DFT results

* YRu₂Zn₂C [P4/mmm]: HSE06 heat of formation -0.4 eV atom⁻¹
* TiNbRu₂ [P4/mmm]: OFR2 (remark: doubtful: it includes the strain energy of another functional's geometry) heat of formation -0.5 eV atom⁻¹
* La₂PdAs [Cmcm]: r2SCAN heat of formation -1.3 eV atom⁻¹
* AgCd₂AlS₄ [I4̄2m]: r2SCAN heat of formation -0.9 eV atom⁻¹
* BaSr₈MgLa₂ [Imm2]: vdW-DF-C09 (remark: doubtful: it includes the strain energy of another functional's geometry) heat of formation 0.1 eV atom⁻¹
* GaAl4PAs4 [Imm2]: PBEsol heat of formation -0.4 eV atom⁻¹
* Ag₃Zn₆GaB₂O₁₂ [I222]: LDA (remark: doubtful: it includes the strain energy of another functional's geometry) heat of formation -1.7 eV atom⁻¹
* Hg3SeTe2 [Imm2]: vdW-DF2 (remark: doubtful: it includes the strain energy of another functional's geometry) heat of formation 0.1 eV atom⁻¹
* LaScTa₂O₈ [P2]: r2SCAN heat of formation -3.5 eV atom⁻¹
* BaCoS₂O₈ [C2/m]: r2SCAN heat of formation -2.0 eV atom⁻¹
* Hf₄CN₃ [P4/mmm]: HSE06 (remark: doubtful: it includes the strain energy of another functional's geometry) heat of formation -1.6 eV atom⁻¹
* MgCd₃SeSTe₂ [Cm]: PET-OMat-S (machine-learned potential) heat of formation -0.7 eV atom⁻¹
* Co₂ZrGe₂ [I4/mmm]: r2SCAN+rVV10 heat of formation -0.5 eV atom⁻¹
* Cd₃ZnTe₂Se₂ [C2]: vdW-DF-cx heat of formation -0.4 eV atom⁻¹
* Pt2NiSi4 [R-3m]: HSE06 (remark: doubtful: it includes the strain energy of another functional's geometry) heat of formation -0.5 eV atom⁻¹
* AgCu₉ [Cmmm]: SevenNet-0 (machine-learned potential) heat of formation 0.0 eV atom⁻¹
* MgTiCuIn [P4mm]: BEEF-vdW (remark: doubtful: it includes the strain energy of another functional's geometry) heat of formation -0.1 eV atom⁻¹
* In₃Ga₃NP₄As [P1]: r2SCAN+D3(BJ)-ATM heat of formation -0.4 eV atom⁻¹
* GeTiO₄ [Pmmm]: r2SCAN heat of formation -2.6 eV atom⁻¹
* Sr3CaAu2Zn6 [Pm]: LDA (remark: doubtful: it includes the strain energy of another functional's geometry) heat of formation -0.4 eV atom⁻¹
* In₂AlGa₃Te₅Se [Cm]: rev-vdW-DF2 heat of formation -0.4 eV atom⁻¹
* Ta₂WGe₃Si₃ [C2]: PET-MAD-S 1.6 (machine-learned potential) heat of formation -0.2 eV atom⁻¹
* Mg₂Ir₂Al [Immm]: HSE06 (remark: doubtful: it includes the strain energy of another functional's geometry) heat of formation -0.6 eV atom⁻¹
* Hf4TiZn5 [P4/mmm]: PET-OMAD-S (machine-learned potential) heat of formation -0.2 eV atom⁻¹